Task: estimate the r2SCAN result for O at an interstitial site (O_i) in AlN (spin state with total moment 1 μB for defect charge +1 and 0 μB for defect charge 0) (remark: the same atoms are lower as another defect; from an extrapolated curve; such values missed their lab check).
Answer: Franck–Condon shift dFC in charge state +1, from the geometry of charge state 0 1.17 eV and S (q = +1, from the q = 0 geometry) 27

Q: What does DD-r²SCAN give for a Ge–Na defect pair (Ge_Si–Na_i) in quartz (SiO2) (P3221, No. 154) (net magnetization 1 μB (q = 0), 0 μB (q = -1), metastable geometry for q = -1) (remark: one charge is never the lowest (negative U); such values missed their lab check)?
A: The Franck–Condon shift dFC in charge state 0, from the geometry of charge state -1 is 1.97 eV, the S (q = 0, from the q = -1 geometry) is 44, the 1D effective phonon energy ħΩ, charge 0, 0/-1 CCD is 39 meV, the Franck–Condon shift dFC in charge state -1, from the geometry of charge state 0 is 1.96 eV, the S (q = -1, from the q = 0 geometry) is 50 and the 1D effective phonon energy ħΩ, charge -1, 0/-1 CCD is 34 meV.

Q: What does r2SCAN give for Mo at an interstitial site (Mo_i) in alpha-Al2O3 (R-3c, No. 167) (spin state with total moment 1 μB for defect charge -1 and 0 μB for defect charge -2) (remark: one charge is never the lowest (negative U); such values missed their lab check)?
A: The Franck–Condon shift dFC in charge state -1, from the geometry of charge state -2 is 1.08 eV, the S (q = -1, from the q = -2 geometry) is 15, the 1D effective phonon energy ħΩ, charge -1, -1/-2 CCD is 59 meV, the Franck–Condon shift dFC in charge state -2, from the geometry of charge state -1 is 1.06 eV, the S (q = -2, from the q = -1 geometry) is 15 and the 1D effective phonon energy ħΩ, charge -2, -1/-2 CCD is 58 meV.

Q: What does HISS give for Pt on Si's site next to interstitial C in diamond cubic Si (Fd-3m) (net spin 1 μB at charge +1 and 0 μB at charge 0, in a metastable form at charge 0) (remark: the same atoms are lower as another defect; a lower electronic state was found; such values missed their lab check)?
A: The Franck–Condon shift dFC in charge state +1, from the geometry of charge state 0 is 0.12 eV, the S (q = +1, from the q = 0 geometry) is 4.3, the 1D effective phonon energy ħΩ, charge +1, +1/0 CCD is 27 meV, the Franck–Condon shift dFC in charge state 0, from the geometry of charge state +1 is 0.12 eV, the S (q = 0, from the q = +1 geometry) is 4.1 and the 1D effective phonon energy ħΩ, charge 0, +1/0 CCD is 28 meV.